Simulation summary

Crystal & Symmetry & Case & Method & Calculated band gap Eg [eV] & lab value \\
\hline
Cu2HgSnSe2S2 & Fmm2 & - & DFT-HSE06 & 0.57 & - \\
CsK₂Au₂ (100) surface & #36 & 7.7 Å film & DFT-HSE06 & 0.00 & - \\
chrome carbide (110) surface & #63 & 10.7 Å film & DFT-HSE06 & 0.00 & bulk Cr3C2 (Pnma): band gap = 0 eV (metallic, no gap) \\
SrAc2S2H4 & I4/mmm & (100) surface, 8.3 Å film & DFT-HSE06 & 2.42 & - \\